First-principles data

With G₀W₀@r2SCAN, before the exciton, we obtain for Hf3SiO8 in I-42m a calculated fundamental gap from G0W0 without electron–hole interaction of 6.92 eV.
Calculations on monoclinic GaAl<sub>2</sub>(PO<sub>4</sub>)<sub>3</sub> in C2 with G₀W₀@r2SCAN, before the exciton yield a calculated fundamental gap from G0W0 without electron–hole interaction of 9.11 eV.
With G₀W₀@r2SCAN, before the exciton, we obtain for CdHfO3 in Pnma a calculated fundamental gap from G0W0 without electron–hole interaction of 4.29 eV.
Calculations on monoclinic P<sub>2</sub>Cl<sub>4</sub> in P2<sub>1</sub>/c with G₀W₀@r2SCAN, before the exciton yield a calculated fundamental gap from G0W0 without electron–hole interaction of 4.01 eV.
Calculations on triclinic C<sub>16</sub>H<sub>12</sub>N<sub>2</sub>ClF in P-1 with G₀W₀@r2SCAN, before the exciton yield a calculated fundamental gap from G0W0 without electron–hole interaction of 4.09 eV.
With G₀W₀@r2SCAN, before the exciton, we obtain for rhombohedral Be<sub>2</sub>(BO<sub>3</sub>)F in R-3c a calculated fundamental gap from G0W0 without electron–hole interaction of 10.05 eV.
With G₀W₀@r2SCAN, before the exciton, we obtain for T2-MgAl<sub>2</sub>C<sub>2</sub> a calculated fundamental gap from G0W0 without electron–hole interaction of 2.79 eV.
With G₀W₀@r2SCAN, before the exciton, we obtain for monoclinic BaSr<sub>4</sub>O<sub>5</sub> in C2/m a calculated fundamental gap from G0W0 without electron–hole interaction of 5.12 eV.
Calculations on tetragonal Rb<sub>3</sub>YF<sub>6</sub> in I4/mmm with G₀W₀@r2SCAN, before the exciton yield a calculated fundamental gap from G0W0 without electron–hole interaction of 9.38 eV.
Calculations on HgZnS2 in R3m with G₀W₀@r2SCAN, before the exciton yield a calculated fundamental gap from G0W0 without electron–hole interaction of 1.49 eV.
Calculations on triclinic BaSrSi<sub>4</sub>O<sub>4</sub>N<sub>4</sub> in P1 with G₀W₀@r2SCAN, before the exciton yield a calculated fundamental gap from G0W0 without electron–hole interaction of 6.65 eV.
With G₀W₀@r2SCAN, before the exciton, we obtain for monoclinic Hf<sub>3</sub>SnO<sub>8</sub> in P2 a calculated fundamental gap from G0W0 without electron–hole interaction of 6.05 eV.
With G₀W₀@r2SCAN, before the exciton, we obtain for Y3Ga5O12 in Ia-3d a calculated fundamental gap from G0W0 without electron–hole interaction of 6.04 eV.
With G₀W₀@r2SCAN, before the exciton, we obtain for tetragonal AgAlSnSe<sub>4</sub> in I-4 a calculated fundamental gap from G0W0 without electron–hole interaction of 2.34 eV.
With G₀W₀@r2SCAN, before the exciton, we obtain for trigonal RbInMo<sub>2</sub>O<sub>8</sub> in P-3m1 a calculated fundamental gap from G0W0 without electron–hole interaction of 6.94 eV.